* amorphous InGaZnO4 (cooled at 3 K/ps), metal with a share of the trapped electrons at interstitial H (charge -1; with two electrons trapped on metals): r2SCAN ΔSCF (remark: not checked against measurements; a learned potential made the glass; some sites may ionize in a larger cell; most sites include a lasting rearrangement of the glass; most sites are probably less stable than at charge +1) site-to-site variation (1σ) in the Ga 2p core-level shift across the 10 sites where the atom in question is Ga 0.29 eV, site-to-site variation (1σ) in the Zn 2p core-level shift across the 5 sites where the atom in question is Zn 0.12 eV